formula & system & theory & remark & quadrupole coupling C_Q of ¹⁷O [MHz] \\
\hline
non-crystalline In-Ga oxide of metal composition In:Ga = 1:1 & O atom (bonded to 2 In and 1 Ga; 2.56 Å from the defect) at interstitial H (charge -1; as a hydroxyl; nearest metals Ga at 2.5 Å, In at 2.6 Å, In at 2.8 Å, In at 2.9 Å and In at 3.0 Å) & LAK on r²SCAN geometries & such values missed their lab check; a learned potential made the glass; metals trap two of the electrons, and in HSE06 such forms are almost never as stable as charge +1; includes a lasting rearrangement of the glass & 5.74 \\